First-principles data

compound	system	method	remark	Kohn-Sham eigenvalue of the occupied H state minus E_CBM (q = -1) [eV]
H interstitial in amorphous Sn-Zn-O (Sn:Zn = 1:1)	mean of 4 sites, each with 1 Sn nearest neighbours	HSE06	a learned potential made the glass; probably too shallow; leaves out levels buried in the valence band	-1.89
H_i defect in amorphous In-Ga-Mg oxide, cation ratio In:Ga:Mg = 1:1:1	mean of 4 sites, each with 2 In nearest neighbours	HSE06	a learned potential made the glass; probably too shallow; leaves out levels buried in the valence band	-2.29
interstitial H in amorphous In-Mg-Zn oxide (In:Mg:Zn = 3:1:2)	mean over sites	r²SCAN	a learned potential made the glass; probably too shallow; leaves out levels buried in the valence band, so may be too shallow	-0.88